With RPBE//rev-vdW-DF2, we obtain for an adlayer of TiCp on Al-terminated γ-TiAl(110) (lateral cell area: 1.37 nm²) (remark: not checked against measurements) a mean formation energy per adsorbate (0.7 per nm², against Ti(s), CH4(g) and H2(g)) of 4.85 eV, a mean formation energy per adsorbate (2.2 per nm², against Ti(s), CH4(g) and H2(g)) of 4.98 eV, a mean formation energy per adsorbate (2.9 per nm², against Ti(s), CH4(g) and H2(g)) of 5.05 eV, a mean formation energy per adsorbate (3.7 per nm², against Ti(s), CH4(g) and H2(g)) of 5.64 eV and a mean formation energy per adsorbate (4.4 per nm², against Ti(s), CH4(g) and H2(g)) of 6.09 eV.
With HSE06 (relaxed in HSE06), we obtain for an interstitial H2 molecule in amorphous In-Ga-Zn oxide (In:Ga:Zn = 3:1:2) (mean over sites beside voids, Fermi level at the conduction band minimum, against H2 gas) (remark: a learned potential made the glass; not checked against measurements) a formation energy (charge 0, where H2 stays whole) of 0.24 eV.